Os2Al2Si in I4mm; DFT (r2SCAN); heat of formation: -0.6 eV/atom
half-Heusler TiPtSn; DFT (r2SCAN); heat of formation: -0.9 eV/atom
Cu2Hg5Ti4Te6S2 in P-3m1; DFT (r2SCAN) (remark: the magnetic order is undecided); maximum local magnetic moment: 0.84 μB; magnetization: 0.00 T; magnitude of the spin polarization at the Fermi level: 46 %; energetic preference for ferromagnetism over the lowest-lying alternative ordering: -1.3 meV per magnetic atom
Nb2V2N5 in I41/a, (110) surface plane; DFT (r2SCAN); surface energy per unit area: 1.4 J/m²
Mn2C in Pbcn, (110) surface; DFT (r2SCAN); surface energy per unit area: 2.0 J/m²
KLa3Ga4 in Pmmn; r2SCAN+rVV10; magnetic moment per atom: 0.0 μB per atom
Sc2Zr3PbB8Bi in P3m1, (0001) surface; DFT (r2SCAN); surface energy per unit area: 0.1 J/m²
Tm6Ta5C11 in P2/m; DFT (r2SCAN); shear modulus: 147 GPa; Young's modulus of elasticity: 354 GPa